Calculated properties

We ran DFT-r2SCAN on In substituting for Ag in Ba3Pd7Ag2 [C2/m] (1 in 6) and found that its a is 9.870 Å, its unit cell dimension b is 5.700 Å, its c-axis length is 9.582 Å, its average of the 6 shortest interatomic distances from the doping site is 2.743 Å and its relative change in volume per atom is 0.796 %.
When a phosphorus atom occupying a germanium lattice site (site 4 of 4) in Si5CGe4 [P1] (sublattice concentration 1/12) is calculated with DFT-r2SCAN (remark: doubtful: the cells may differ in a second way, such as a distortion that only some of them made, so their differences needn't come from the stated change), the energy of substitution is -0.14 eV.
When a lithium atom occupying a copper lattice site in chalcopyrite GaCuTe2 [I-42d] (sublattice concentration 1/8) is calculated with DFT-HSE06 (remark: doubtful: it includes the strain energy of another functional's geometry), the energy of substitution is -1.23 eV.
When the (010) surface of TiV2WN2 [Imm2] (4.2 Å film) is calculated with DFT-PBEsol, the electron work function is 3.76 eV.
When Pb6Se5Te [C2/m] is calculated with DFT-PBEsol (remark: doubtful: the gap is so narrow that the bands may be inverted), the average electron effective mass is 0.11 m0.
We ran HSEsol on a neutral phosphorus-on-selenium antisite defect in CuGePSe [R3m] (28 atoms per supercell) and found that its density of electronic states g(E) within roughly 0.4 eV on either side of the Fermi level is 0.152 states/eV per atom.
When CsKPdH4 [I-4m2] is calculated with r2SCAN+D3(BJ)-ATM, the average electron effective mass is 0.95 m0.
We ran DFT-r2SCAN on NbAgGa2 [P4/mmm] and found that its a is 4.135 Å and its c-axis length is 3.782 Å.